Computed values

alpha-Al2O3 [R-3c], Hf on Al's site next to Hf on Al's site, charge +1, spin 1/2, about D3 symmetry
functional: r²SCAN on HSE06 geometries
spin population summed over all Al atoms: 0.02 electrons
spin population summed over all Hf atoms: 0.67 electrons
spin population summed over all O atoms: 0.31 electrons

wurtzite aluminum nitride, defect pair of a hafnium atom occupying an aluminum lattice site and an yttrium atom occupying an aluminum lattice site, defect charge -1, total spin 1, approximate point group Cs
functional: HSE06
spin population summed over all Al atoms: 0.44 electrons
spin population summed over all Hf atoms: 0.66 electrons
spin population summed over all N atoms: 0.54 electrons
spin population summed over all Y atoms: 0.36 electrons